{"compound": "Cu4PdCa", "space_group": "No. 216", "method": "OFR2", "formation energy per atom [eV per atom]": -0.19}
{"compound": "ZnCdS2", "space_group": "No. 160", "method": "r²SCAN", "V/N [Å^3/atom]": 22.4}
{"compound": "In6CdZn2Y3", "space_group": "No. 12", "system": "+2% axial strain along [010] at fixed cross-section", "method": "SOGGA11", "mean density of states in a window of roughly ±0.4 eV centred on EF [states/eV per atom]": 0.411, "energy difference ΔE with respect to the unstrained lattice [meV/atom]": 1.518, "uniaxial stress σ (positive in tension) [GPa]": 1.787}
{"compound": "PdW4Si5", "space_group": "No. 123", "method": "r²SCAN", "mean density of states in a window of roughly ±0.2 eV centred on EF [states/eV per atom]": 0.656}
{"compound": "SrOBr", "space_group": "C2/m", "system": "at 3 GPa", "method": "rVV10", "V/N [Å^3/atom]": 21.3}
{"compound": "Nb5In", "space_group": "P4/mmm", "system": "+3.6% biaxial strain in the (001) plane, other dimensions held", "method": "DFT-LDA", "mean density of states in a window of roughly ±0.2 eV centred on EF [states/eV per atom]": 0.845}
{"compound": "Al2PBi", "space_group": "No. 26", "method": "r²SCAN", "remark": "without LO-TO splitting", "maximum zone-center phonon frequency (no LO-TO splitting) [cm-1]": 418}
{"compound": "CuAu-ordered AlGaN2", "system": "under 7.5 GPa pressure", "method": "r²SCAN", "V/N [Å^3/atom]": 10.5}
{"compound": "Zn4Sr3BaO8", "space_group": "No. 6", "method": "rigid-ion Morse (force field)", "V/N [Å^3/atom]": 14.3}
{"compound": "MoN2", "space_group": "No. 187", "method": "GGA-PBEsol", "calculated smallest valence-to-conduction band gap at the same k-point [eV]": 1.308}
{"compound": "ZrTi3Te8", "space_group": "R-3m", "method": "DFT-LDA", "V/N [Å^3/atom]": 26.5}
{"compound": "ZnCoSr2O2Se2", "space_group": "No. 156", "system": "-1% [11-20] uniaxial strain", "method": "HSE", "remark": "not the ground state", "net spin moment [μ_B/atom]": 0.38}
{"compound": "AuPdCa2", "space_group": "No. 225", "method": "GGA-PBEsol", "remark": "without LO-TO splitting", "maximum zone-center phonon frequency (no LO-TO splitting) [cm-1]": 216}
{"compound": "LaGe5", "space_group": "Immm", "system": "+1.5% biaxial strain in the (100) plane", "method": "GGA-PBEsol", "lowest optical-branch frequency at the BZ center (negative for an imaginary mode) [cm-1]": 77.43}
{"compound": "AuLa2LiO2Se2", "space_group": "No. 115", "method": "TM", "formation energy per atom [eV per atom]": -2.24}
{"compound": "Zr2MoAu", "space_group": "Fm-3m", "method": "BEEF-vdW", "mean density of states in a window of roughly ±0.2 eV centred on EF [states/eV per atom]": 0.795, "avg. Fermi velocity vF [10⁵ m/s]": 4.168}